{"formula": "PuRhPdAu", "sg": "Pmmm", "xc": "r2SCAN", "average Pu Bader charge [e]": 1.41, "average Rh Bader charge [e]": -0.46, "average Pd Bader charge [e]": -0.37, "average Au Bader charge [e]": -0.58}
{"formula": "Tl2GeBr2F2", "sg": "I4/mmm", "xc": "r2SCAN", "splitting of the top two valence bands [eV]": 2.04}
{"formula": "Sc3Mg2Zr2", "sg": "Cmmm", "xc": "r2SCAN", "small-sphere absorption in water over the 400–700 nm range [μm²/μm³]": 16, "small-sphere absorption in water over the 700–1350 nm range [μm²/μm³]": 5.0}
{"formula": "Hf8Ni21", "sg": "P-1", "xc": "r2SCAN", "density of states at the Fermi energy including spin-orbit interaction [per eV per atom]": 0.64, "atomization energy per atom with SOC [eV/atom]": 5.43}
{"formula": "BaPu(PO4)2", "sg": "C2/m", "xc": "r2SCAN+U", "principal component of the electric field gradient at the barium site [×10²¹ V/m²]": -13.9, "EFG asymmetry parameter η at the Ba site": 0.04, "Ba quadrupolar coupling constant C_Q (absolute value) [MHz]": 79.2, "max. NQR freq. (Ba) [MHz]": 39.6, "principal component of the electric field gradient at the phosphorus site [×10²¹ V/m²]": -2.89, "EFG asymmetry parameter η at the P site": 0.23}
{"formula": "Rh4IrPd", "sg": "P4/mmm", "xc": "r2SCAN", "small-sphere absorption in water over the 400–700 nm range [μm²/μm³]": 6.8, "small-sphere absorption in water over the 700–1350 nm range [μm²/μm³]": 1.4}
{"formula": "AgZnCo2F8", "sg": "Cmmm", "xc": "r2SCAN+U", "average Ag Bader charge [e]": 1.25, "average Zn Bader charge [e]": 1.54, "average Co Bader charge [e]": 1.59, "average F Bader charge [e]": -0.75}
{"formula": "Heusler Pd2MnGe", "sg": "Fm-3m", "xc": "r2SCAN", "density of states at the Fermi level [per eV per atom]": 0.41}